Computed values

With r²SCAN, we obtain for Cu1 Y8 Zn2 (C2/m) an elastic constant (C46) of 2.1 GPa.